{"compound": "HfO2(-111) (monoclinic, hydroxylated, 2.3 terminal OH nm⁻² + 2.3 bridging OH nm⁻²)", "system": "C atom (bonded to 2 H, N and C; one of 2 alike) of intact adsorbed HNEt2, adsorbed at a surface density of 0.76 × 10¹⁴ per cm²", "method": "r²SCAN ΔSCF on r²SCAN+rVV10 geometries", "remark": "not checked against measurements", "core-level C 1s binding-energy shift (relative to C bonded to 2 H, N and C in gaseous HNEt2) [eV]": -0.53, "initial-state part of the C 1s shift (relative to C bonded to 2 H, N and C in gaseous HNEt2) [eV]": 0.68, "final-state (screening) part of the C 1s shift (relative to C bonded to 2 H, N and C in gaseous HNEt2) [eV]": -1.21}